[GFN1-xTB (tight binding)] Hg1 Pb5 Te6 (space group No. 12): lowest optical-branch frequency at the BZ center (negative for an imaginary mode) = 40.32 1/cm
[r²SCAN] S1 Se1 Zn2 (space group No. 115), 3 + 3 superlattice: density ρ = 4.756 g/cm^3, mean NN distance = 2.387 Å, cell parameter a = 3.911 Å, lattice parameter c = 16.56 Å, mean S–neighbor distance (4 nearest neighbors) = 2.351 Å, mean Se–neighbor distance (4 nearest neighbors) = 2.437 Å
[GGA-PBEsol] Ta4Cr3 (space group P6/mmm), +1.2% uniaxial strain along [0001] (remark: without LO-TO splitting): highest optical phonon frequency at Γ = 306 1/cm
[LDA] Pb4 S1 Se2 Te1 (space group No. 123): cell volume per atom = 28 Å^3/atom
[HISS] Os1 P4 Si4 (space group No. 1), -3% uniaxial strain along [010]: calculated Eg^dir = 2.879 eV
[PET-MAD-S 1.6 (machine-learned potential)] SrCaO2 (space group P4/nmm), 2 + 2 superlattice: Hill shear modulus = 65.73 GPa, VRH-averaged elastic modulus E = 159.7 GPa, Poisson's ratio from the Hill-averaged bulk and shear moduli = 0.215, longitudinal wave speed cL in a polycrystal = 6.533 km s⁻¹, vt (polycrystal) = 3.936 km s⁻¹, ΘD (elastic) = 518.3 K
[optB86b-vdW] Ag1 Au4 In1 (space group No. 12): near-Fermi-level density of states (DOS, window half-width ≈ 0.2 eV) = 0.316 states/eV per atom
[r²SCAN] O8 Sr3 Ta1 V1 (space group No. 160): cell volume per atom = 15 Å^3/atom
[r²SCAN] tetragonal strontium tungsten oxide: density ρ = 6.330 g/cm^3, mean NN distance = 1.918 Å, cell parameter a = 5.431 Å, lattice parameter c = 11.93 Å, mean Sr–neighbor distance (8 nearest neighbors) = 2.597 Å; vs observed: density = 6.35 g/cm³ (scheelite, calculated from X-ray cell), a = 5.4, c = 11.91 Å (scheelite type)
[PET-OMat-S (machine-learned potential)] MgRuNiAl (space group F-43m): heat of formation = -0.4 eV/atom
[GGA-PBEsol] Cd1 F6 He2 Sn1 (space group No. 225): heat of formation = -1.9 eV/atom
[HSE] Al2 Hf5 (space group No. 12), at 6 GPa: lowest optical-branch frequency at the BZ center (negative for an imaginary mode) = 91.26 1/cm
[LDA] CaMgSi (calcium magnesium silicide) (space group No. 129): lowest optical-branch frequency at the BZ center (negative for an imaginary mode) = 141.8 1/cm
[optB86b-vdW] As1 Os1 Pd1 (space group No. 216): cell volume per atom = 16 Å^3/atom
[HSE] Ag1 F4 Sr1 (space group No. 140): calculated E_gap = 0.0 eV
[PBEsol on HSE06 bands + spin-orbit coupling] CuPt-type InGaP2, +3% biaxial strain in the (10-10) plane: direction-averaged μe at room temperature = 2690 cm²/(V s), average in-plane electron mobility at room temperature (strain plane) = 2627 cm²/(V s), electron drift mobility at room temperature, perpendicular to the strain plane = 2816 cm²/(V s), hole mobility μh at room temperature (averaged over directions) = 277.1 cm²/(V s), in-plane averaged hole mobility μh (strained plane, T = 300 K) = 121.5 cm²/(V s), hole mobility μ⊥ at room temperature (perpendicular to the strain plane) = 588.3 cm²/(V s); vs observed: Ga0.5In0.5P (alloy, F-43m): electron mobility = 3000 cm²/(V s) (2e+15 carriers per cm³, 300 K, n-type, undoped), hole mobility = 40 cm²/(V s) (1e+18 carriers per cm³, 300 K, p-type, Zn-doped)